We ran BLYP on the (100) facet of Pt$_4$Si [P4/nmm, no. 129] (7.9 Å film) and found that its electron work function is 4.87 eV.
When Ba2Y2SbAs [Cmcm] is calculated with vdW-DF-C09 (remark: doubtful: it includes the strain energy of another functional's geometry), the mixing energy relative to BaYAs and BaYSb in the I4/mmm structure is 17.69 meV per atom.
We ran MS-PBEl on MgRh$_3$In$_2$ [P$\bar{3}$m1, no. 164] and found that its DOS within ~0.2 eV of E$_F$ is 0.251 states/eV per atom.
We ran PBEsol on Ba$_4$Mg$_2$AsO$_5$ [P1, no. 1] (far pair) and found that its calculated widest DOS gap near the Fermi level E$_F$ is 1.314 eV and its calculated energy gap between occupied and unoccupied states is 1.314 eV.
When the (11-20) surface of Ta2NbCN2 [P3m1] (4.4 Å film) is calculated with r2SCAN, the average nearest-neighbour interatomic distance is 2.093 angstrom, the separation of the film's two opposite outermost atomic planes is 2.832 angstrom and the minimum interatomic distance is 2.023 angstrom.
When CaLa$_2$Pd$_2$ [P4/mbm, no. 127] is calculated with PBEsol, the DOS within ~0.2 eV of E$_F$ is 0.852 states/eV per atom, the isotropic shear modulus μ (Hill approximation) is 14.82 GPa, the VRH Young's modulus is 41.05 GPa, the C11 is 67.25 GPa, the C12 is 54.91 GPa and the C13 is 51.86 GPa.
When N substituting for O in CsZn2BO3Cl2 [R32] (1 in 12) is calculated with r2SCAN, the net magnetic moment of the simulation cell (spin only) is 1 μ_B and the maximum local spin moment is 0.505 μ_B.
When Zr$_2$TeSe [Amm2, no. 38] is calculated with r2SCAN, the bulk modulus B$_0$ is 106 GPa.
When Hf$_4$ZrTiN$_6$ [P3, no. 143] is calculated with PBEsol, the DOS within ~0.4 eV of E$_F$ is 0.272 states/eV per atom.
We ran PBEsol on substitutional Na on the Ca site in titanite-type CaGe$_2$O$_5$ [C2/c, no. 15] (1 in 4) and found that its calculated widest DOS gap near the Fermi level E$_F$ is 2.682 eV and its calculated energy gap between occupied and unoccupied states is 0.000 eV.
When Mg$_5$Sb [Cmmm, no. 65] is calculated with LDA (remark: doubtful: it includes the strain energy of another functional's geometry), the formation energy is -0.12 eV/atom.
We ran r2SCAN on the (010) facet of Fe$_3$Si$_4$ [C2/m, no. 12] (3.6 Å film) and found that its average nearest-neighbour interatomic distance is 2.311 angstrom, its separation of the film's two opposite outermost atomic planes is 2.087 angstrom and its minimum interatomic distance is 2.287 angstrom.